Computed values

Within LDA, rhombohedral manganese ditelluride in R$\bar{3}$m (-2.4% biaxial strain in the (0001) plane) is found to have a theoretical band-gap energy of 0.00 eV.

orthorhombic LiCuAg$_3$Zn$_4$ in Imm2 (+1.5% biaxial strain in the (010) plane) was studied in HSE06, where its theoretical band-gap energy equals 0.00 eV.